DFT results

With rev-vdW-DF2, we obtain for atomic O adsorbed on Al-terminated γ-TiAl(110) (remark: this method missed its lab check) an E_f (vs. H₂O(g), H₂(g)) of -2.06 eV. Calculations on an O atom (bonded to 2 Ga and 1 Zn; 2.86 Å from the defect) at an O vacancy holding two H (charge 0; as two H on metals; the missing O was bonded to 2 In and 1 Ga; nearest metals Ga at 1.8 Å, In at 2.3 Å, In at 2.4 Å, Ga at 3.2 Å and Ga at 3.4 Å) in amorphous InGaZnO4 of low density (5.24 g/cm³) with HSE06 on r²SCAN geometries (remark: such values missed their lab check; a learned potential made the glass) yield a ¹⁷O quadrupolar coupling constant C_Q of 5.51 MHz. Calculations on gaseous Mo(MeCp)2 (name: bis(methylcyclopentadienyl)molybdenum) with r²SCAN-D4//ωB97X-D3(BJ) yield a vertical ionization energy of 5.79 eV and an AIE of 5.68 eV. Calculations on MoCl5 adsorbed on a full inhibitor layer of tris(dimethylamino)(methyl)silane (bound by SiMe(NMe2)3 → SiC5H15N2* + C2H6N*; 1.3 per nm²) on bare W(110) (1.48 nm² cell) with r²SCAN+rVV10 (remark: the inhibitors move aside, over an unknown barrier) yield a shortest distance from the molecule's Cl to the surface's W of 2.45 angstrom, a shortest distance from the molecule's Mo to the surface's W of 2.59 angstrom, a height of the precursor Mo atom above the topmost heavy atom of the undisturbed layer of -1.7 angstrom and a net Bader charge of the adsorbed molecule of -2.07 e. With r²SCAN+rVV10, we obtain for Au cluster with 3 atoms on a free-standing MoS₂ single layer containing V_S at one in 16 top S sites (most stable structure located, not reacted with the substrate) (remark: this method missed its lab check; each separated part has a vacancy of its own) a −E_form per atom of the adsorbed cluster, relative to isolated adatoms (positive = stable) of -0.46 eV and an energy to remove one atom from the cluster as an isolated adatom of -0.54 eV. With r²SCAN+rVV10, we obtain for the reaction [C2H3O2]* + Ru(dmbd)(CO)3 → [C2H3O2]Ru(dmbd)(CO)2* + CO (Ru(dmbd)(CO)3 = tricarbonyl(2,3-dimethylbutadiene)ruthenium) at a full inhibitor layer of acetic acid (bound by AcOH → C2H3O2* + ½ H2; 6.7 per nm²) on bare Cu(111) (1.48 nm² cell) (remark: an unconfirmed saddle) a net Bader charge of the reacting O atom at the TS of -1.25 e, a net Bader charge of the reacting Ru atom at the TS of 0.91 e and a net Bader charge of the reacting C atom at the TS of 1.08 e. With LC-ωPBE-D3(BJ)/SMD//B3LYP-D4, we obtain for the aqueous cleavage of the Si-H bond of Si(SiH3)2(OH)-H (a cluster model of silicon) by HF (3 further explicit waters, etchant at 1 mol/L, associative path) (remark: this method missed its lab check; the change with temperature is unreliable) a log10 of the Eyring rate constant per bond (s⁻¹) at 80 °C and 1 M etchant of 1.3. Calculations on an Ga atom inserted into amorphous AlN (charge state +2, EF at midgap, averaged over the lowest-energy site of each cell) with HSE06 on r²SCAN geometries (remark: not checked against measurements; a learned potential made the glass; charge or spin leaves the guest in some cells) yield a solution energy relative to a free gallium atom of -0.72 eV. Calculations on the aqueous cleavage of the Si-O bond of Si(OSiH3)(OH)F-OSiH3 (a cluster model of SiO2) by HF2⁻ (3 further explicit waters, etchant at 1 mol/L, associative path) with LC-ωPBE-D3(BJ)/SMD//B3LYP-D4 (remark: this method missed its lab check) yield a ΔG of the reactant complex vs. separated reactants (25 °C) of 20.5 kJ/mol, a ΔG‡(TS1) relative to separated reactants (Si–F formation + 2 H transfers, 25 °C) of 41.2 kJ/mol, a Gibbs free energy of the intermediate (adduct) relative to the separated reactants at 25 °C of 17.1 kJ/mol, a free energy of the second transition state (Si–O bond breaking and hydrogen transfer) with respect to the isolated reactants at 25 °C of 52.6 kJ/mol and a Gibbs free energy of the product complex relative to the separated reactants at 25 °C of 10.4 kJ/mol. With HSE, we obtain for iron in an interstitial position in 4H-SiC (4H polytype, charge -1, spin 1/2, about C1 symmetry, nucleus: Si with 4 C at 1.87 to 1.95 Å and 1 Fe at 2.25 Å, 2.25 Å from the atom with the most spin) (remark: the isotropic part lacks core polarization) a ²⁹Si A-tensor principal component of least magnitude of 8.55 MHz, a ²⁹Si principal hyperfine coupling constant (intermediate in magnitude) of 11.4 MHz and a ²⁹Si principal hyperfine coupling constant of largest magnitude of 12.5 MHz. Calculations on [Co(H₂O)₆]3+ + Cl- = [CoCl(H₂O)₅]2+ + H₂O (aqueous) with PBE0-D3(BJ)/SMD//B3LYP-D4 with 12 explicit outer waters (remark: the same calculation in ωB97M-V/SMD missed its lab check; the method's mean absolute error on like measurements is 2.2 log units) yield a log10 of the association constant at 25 °C of 1.0. Calculations on a dangling bond on an N atom bonded to three Ga, near the Al$_{2}$O$_{3}$–GaN(0001) interface (1.0 Å into the GaN from interface 2, the N face, (000-1), of GaN against Al2O3, total charge 0, reaction: N• + H2 → N-H + H) with RPBE (remark: one path at one site in one model; no saddle lies above both ends; not checked against measurements) yield an energy of the transition state relative to the final state of 0.48 eV.